crystal; space group; case; method; remark; result
Ta2Co3Cu; R-3m; +2.25% shear strain between [0001] and [1-100]; SG4; -; "electronic DOS in a window of about ±0.2 eV centered on the Fermi energy 1.048 states/eV per atom; strain energy 1.997 meV per atom; shear stress 2.314 GPa"
Hf4ON; Cmmm; -; LDA (VWN); -; electronic DOS in a window of about ±0.2 eV centered on the Fermi energy 0.406 states/eV per atom
Ca2Co3Pt; R-3m; -; DFT (LDA); -; "electronic DOS in a window of about ±0.2 eV centered on the Fermi energy 1.175 states/eV per atom; spin polarization P close to the Fermi level -50.93 %; max. atomic spin moment m_s 0.819 μB"
In2B3As2Sb3; Imm2; -; DFT (r2SCAN); -; electronic DOS in a window of about ±0.2 eV centered on the Fermi energy 0.129 states/eV per atom
CuSn2; Fm-3m; -; hybrid DFT (HSE06); doubtful; "electronic DOS in a window of about ±0.2 eV centered on the Fermi energy 0.452 states/eV per atom; average Fermi velocity 11.92 10⁵ m/s"
MoGeAs; P4/nmm; -; MS0; -; electronic DOS in a window of about ±0.2 eV centered on the Fermi energy 0.688 states/eV per atom
NbNi; P4/mmm; -; MS2; -; "electronic DOS in a window of about ±0.2 eV centered on the Fermi energy 0.886 states/eV per atom; average Fermi velocity 4.472 10⁵ m/s"
MgZrPdZn; F-43m; -; DFT (LDA); -; "electronic DOS in a window of about ±0.2 eV centered on the Fermi energy 0.519 states/eV per atom; average Fermi velocity 3.845 10⁵ m/s"
Co4Rh; I4/m; -1% biaxial strain in the (001) plane; WC; -; "electronic DOS in a window of about ±0.2 eV centered on the Fermi energy 1.261 states/eV per atom; spin polarization P close to the Fermi level -60.31 %; max. atomic spin moment m_s 1.784 μB"
LuY2Cu; P4/mmm; -; hybrid DFT (HSE06); -; "electronic DOS in a window of about ±0.2 eV centered on the Fermi energy 1.032 states/eV per atom; average Fermi velocity 2.822 10⁵ m/s"
VTiSn2C4; P3m1; on the lattice of HfTiSn2C4; optPBE-vdW; -; electronic DOS in a window of about ±0.2 eV centered on the Fermi energy 0.442 states/eV per atom
Lu3N2; P-3m1; -; optB88-vdW; -; electronic DOS in a window of about ±0.2 eV centered on the Fermi energy 0.290 states/eV per atom